Calculations on wurtzite AlN co-doped with Zn (8.33% of cation sites) and Si (8.33% of cation sites) ((0001) film, biaxial strain ε = -2%, one quasi-random cation arrangement in an Al₄₀Zn₄Si₄N₄₈ cell) with r²SCAN+rVV10 yield an average Born dynamical charge of N transverse to the c axis of -2.52 e and a mean c-axis Born effective charge of N of -2.67 e.
With LAK on r²SCAN geometries, we obtain for an O vacancy (charge +1; the missing O was bonded to 2 In and 2 Zn; nearest metals Zn at 1.8 Å, In at 2.1 Å, Zn at 2.2 Å, In at 2.9 Å and Zn at 3.0 Å) in a-In-Zn-O (cation ratio In:Zn = 1:3) (remark: not checked against measurements; a learned potential made the glass; it may ionize in a larger cell; this form is never the stable one in HSE06) a square root of the second central moment of the full EPR spectrum due to In, Ga and H hyperfine interactions of 106.1 mT, a root-mean-square width of the entire electron spin resonance spectrum arising from indium, gallium and hydrogen hyperfine interactions (neglecting the nucleus that broadens it most) of 6.7 mT and an effective fraction of the ~150-atom cell over which the spin is delocalised (participation ratio) of 0.075.
With optB88-vdW on rev-vdW-DF2 geometries, we obtain for an ordered monolayer of the sulfonic acid C18H38O3S (R-SO3H → RSO3* + ½ H2, R = octadecyl) on Mo(110) (clean surface) (4.09 molecules/nm², 2 per cell) (remark: not checked against measurements) an energy of reaction per attached molecule starting from the unfunctionalised substrate and the gas (negative if downhill) of -4.63 eV.
With RPBE on rescaled r²SCAN geometries, we obtain for a freestanding nanowire (growth direction [110], diameter 1.52 nm) of RhAl in #221 (58 atoms/cell, cell formula Al₂₉Rh₂₉) (remark: its moments gain little, and may vanish with more k-points) a maximum atomic magnetic moment of 0.09 Bohr magnetons, a lowest site magnetic moment (largest moment taken as positive) of 0.00 Bohr magnetons and a summed site magnetic moments Σm_i per 58-atom cell of 0.65 Bohr magnetons.
With DFT-r2SCAN, we obtain for N at the (11-23)[1-100] symmetric tilt grain boundary in hcp Ru (one solute atom per 0.83 nm²) (remark: only its sign was checked against measurements; the host has moments that may be an artifact) a Rice-Wang embrittlement energy per solute atom, signed negative for embrittlers and positive for cohesion enhancers, solute at its lowest-energy site on either fracture surface of -1.38 eV and a change in work of separation per area, solute in the most favourable surface site on either side of the fracture of -0.27 J m-2.
With HISS, we obtain for an indium–oxygen divacancy (V_In–V_O) in InGaZnO₄ in #10 (ordered-cation model, In site coordinated by 6 O at 2.19 Å on average and O site by 3 In and 1 Zn at 2.12 Å on average, total magnetization 2 μB (q = +1) and 1 μB (q = 0)) (remark: one charge is never the lowest (negative U); such values missed their lab check) a ΔE_rel at q = +1, initial geometry q = 0 of 1.42 eV, a Huang–Rhys factor for lattice relaxation after the charge-state change 0 → +1, evaluated in charge state +1 of 48, an effective phonon energy ħΩ in charge state +1, along the +1/0 configuration coordinate of 26 meV, a ΔE_rel at q = 0, initial geometry q = +1 of 1.53 eV, a Huang–Rhys factor for lattice relaxation after the charge-state change +1 → 0, evaluated in charge state 0 of 45 and an effective phonon energy ħΩ in charge state 0, along the +1/0 configuration coordinate of 31 meV.
Calculations on a freestanding (101)-oriented tetragonal Hf₀.₅Zr₀.₅O₂ (P42/nmc) thin film with a thickness of 6 cation layers (indexed on a 3.6 × 3.6 × 5.2 Å cell, Hf and Zr in alternate planes, bare, doped with 2 Gd for Hf and 1 O vacancy per 45 Å² cell, dopants in the second cation layer) with r²SCAN+rVV10 (remark: not checked against measurements) yield an energy to dissolve cubic bixbyite Gd₂O₃ in the host and precipitate monoclinic HfO₂ of -0.741 eV per Gd and a vacuum-level offset of the doped film minus that of the undoped film (dopant-side face relative to the opposite face) of -1.16 eV.
With rev-vdW-DF2, we obtain for an ordered monolayer of the alkene C14H12 (Si-H* + R-CH=CH2 → Si-CH2CH2R*, R = biphenyl-4-yl) on H-terminated Si(111) (one H per surface Si atom) (3.91 molecules/nm², 2 per cell) an average number of bonds to the surface of 1 per molecule and a mean C_ads–Si_surf bond length of 1.91 Å.
Calculations on the GeHF + F⁻ channel of DEA to gaseous GeHF₂ with PBE0-D3(BJ)//ωB97X-D3(BJ) (remark: not checked against measurements) yield a thermochemical reaction threshold ΔE(0 K) of 0.60 eV.
Calculations on the gas-phase dissociative ionization e⁻ + tBuNH2 → tBu⁺ + NH2 + 2 e⁻ (parent molecule: tert-butylamine) with CCSD(T)//ωB97X-D3(BJ) yield a thermochemical reaction threshold ΔE(0 K) of 10.43 eV.
Calculations on the etch step *NbCl2 + *Cl → NbCl3(g) (the Nb is an adatom, and takes Cl from the terrace) on Nb(110) with 3.3×10¹⁴ cm⁻² Cl adsorbed on the terrace (lateral cell area of 1.23 nm²) with r²SCAN+rVV10 (remark: not checked against measurements) yield a barrier height of 0.63 eV and an energy barrier of the back reaction from the adsorbed products of 0.09 eV.
Calculations on interstitial Ru in rhombohedral Sb₂Te₃ in #166 with DD-RSH-CAM yield a Ru–Te nearest-neighbour bond length for charge +1 of 2.75 Å, a Ru–Sb nearest-neighbour bond length for charge 0 of 2.72 Å and a Ru–Sb nearest-neighbour bond length for charge -2 of 2.55 Å.